Within DFT-r2SCAN, Pd₅TlAs (P4/mmm) is found to have an energy of the highest-frequency phonon mode of 31 meV.
Within DFT-r2SCAN, MgZn3O4 (Pmn21) is found to have a phonon free energy Fph(50 K) of 63 meV atom⁻¹, a phonon free energy Fph(100 K) of 61 meV atom⁻¹, a phonon free energy Fph(200 K) of 52 meV atom⁻¹, a phonon free energy Fph(298 K) of 35 meV atom⁻¹, a phonon free energy Fph(600 K) of -54 meV atom⁻¹ and a phonon free energy Fph(1000 K) of -228 meV atom⁻¹.
Ba₂BiInO₆ (Fm3̄m) was studied in DFT-r2SCAN, where its bulk modulus (K) equals 130 GPa.
Within DFT-r2SCAN, Mn₃As₂ (C2/m) is found to have a formation energy per atom of -0.40 eV atom⁻¹.
Within r2SCAN+U, Ba3MnTa2O9 (P-3m1) is found to have a max. phonon frequency of 825 cm^-1, a maximum ωLO(Γ) of 816 cm^-1, an average phonon frequency of 293 cm^-1, a Debye temperature ΘD based on the mean phonon frequency ⟨ω⟩ of 561 K, a maximum phonon gap of 50 cm^-1 and a ZPE of 54.4 meV atom⁻¹.
Within DFT-r2SCAN, Sc₃TaO₇ (C222₁) is found to have an average volume per atom of 11.7 A^3/atom.
Within DFT-HSE06, InPSe₃S (P1) is found to have an optical permittivity ε_opt of 5.99, an index of refraction (n) of 2.45, a linear birefringence of 0.102, a sub-bandgap reflectance of 0.176 and a clamped-ion polarisability of 24.0 Å³ per formula unit.
ordered Mg₀.₅Hg₀.₅Se (Pmn2₁) was studied in r2SCAN+rVV10, where its average frequency weighted by the Mg partial VDOS equals 246 cm^-1, its average frequency weighted by the Hg partial VDOS equals 58 cm^-1 and its average frequency weighted by the Se partial VDOS equals 140 cm^-1.